Simulation summary

Within DFT (PBEsol), interstitial Hf in anatase TiO2 in I41/amd (in the lowest form on its migration path) (remark: not checked against measurements) is found to have a V_rel (q = +4, E_F = VBM) of 25.4 Å³ and a relaxation volume of the defect with charge +4, electron chemical potential at the CBM of 20.5 Å³.

Within PBEsol on HSE06 geometries, a P atom occupying a Si lattice site neighboring an Al atom occupying a Si lattice site in zircon-type ZrSiO₄ (charge +1, spin 1/2, about Cs symmetry, nucleus: Si with 4 O at 1.63 Å, 3.32 Å from the atom with the most spin) is found to have a spin density integrated over the atom's Voronoi cell of -0.001 electrons.